Calculated properties

- CoKO₉P₃ in P6̄c2: r2SCAN+U shear modulus 33.8 GPa, Young's modulus 87.0 GPa, Poisson ratio 0.29, density 2.96 g/cm³, hydrostatic bulk modulus 68.1 GPa, universal anisotropy index 0.08